First-principles data

Q: What does HSE06 hybrid DFT give for AuSbV2O7 (space group C2, No. 5) (biaxial ε∥ = +3%, (001) plane)?
A: The computed Eg is 2.96 eV.